Within HSE06, cubic CrNaRb2H6 [No. 225] is found to have a computed band gap of 4.54 eV. monoclinic FeAg4F8 [No. 12] was studied in r²SCAN+U, where its bulk modulus B equals 35 GPa. Within r2SCAN, Pd3Pt2Bi2 [C2/m] is found to have an ε″ (interband, 3 eV) of 14 and an ε″ (interband, 5 eV) of 7.7. C24H42As2Cl2Pd [P-1] was studied in r²SCAN + SOC, where its spin-splitting energy ΔE (VB) equals 0.00 meV, its valence-band linear Rashba/Dresselhaus spin-splitting coefficient equals 0.00 eV Å, its spin splitting Δ_CB equals 0.00 meV and its CB spin-splitting coefficient α equals 0.00 eV Å. C10H10Cd2N4O10 [P21/c] was studied in r²SCAN+rVV10, where its m*_DOS,h equals 17 m_0, its N_V (300 K) equals 1.7e+21 cm^-3 and its energy offset between the first and second valence bands equals 0.00 eV. orthorhombic Pt6Pd2La2P [No. 38] was studied in r2SCAN, where its Drude plasma frequency equals 3.26 eV, its rms Fermi velocity ⟨v_F²⟩^(1/2) equals 4.16 ×10⁵ m/s, its bulk resistivity × electron mean free path equals 20.8 ×10⁻¹⁶ Ω m², its plasma frequency along the direction where it is lowest equals 2.44 eV, its ħω_p (max) equals 3.99 eV and its product of resistivity and electron mean free path along the most favourable axis equals 14.5 ×10⁻¹⁶ Ω m². Within r2SCAN, orthorhombic NbTaGe [No. 69] is found to have a Drude plasma frequency of 3.42 eV, an rms Fermi velocity ⟨v_F²⟩^(1/2) of 3.42 ×10⁵ m/s, a bulk resistivity × electron mean free path of 15.8 ×10⁻¹⁶ Ω m², a plasma frequency along the direction where it is lowest of 3.01 eV, a ħω_p (max) of 3.92 eV and a product of resistivity and electron mean free path along the most favourable axis of 12.1 ×10⁻¹⁶ Ω m². tetragonal BiGa4Au3Sr2 [No. 115] was studied in r2SCAN, where its D(E_F) with spin-orbit interaction equals 0.34 per eV per atom.